{"formula": "monoclinic HfO₂", "sg": "P2₁/c, no. 14", "case": "C at an interstitial site (Cᵢ), net spin 1 μB at charge -1 and 0 μB at charge -2, in a metastable form at charge -1", "xc": "HSE06", "remark": "one charge is never the lowest (negative U); such values missed their lab check", "lattice relaxation energy in charge state -1, starting from the relaxed structure of charge state -2 [eV]": 1.13, "Huang–Rhys factor in charge state -1, starting from the geometry of charge state -2": 34, "effective harmonic phonon energy of the q = -1 potential energy curve in the -1/-2 configuration coordinate diagram [meV]": 28, "lattice relaxation energy in charge state -2, starting from the relaxed structure of charge state -1 [eV]": 1.17, "Huang–Rhys factor in charge state -2, starting from the geometry of charge state -1": 30, "effective harmonic phonon energy of the q = -2 potential energy curve in the -1/-2 configuration coordinate diagram [meV]": 33}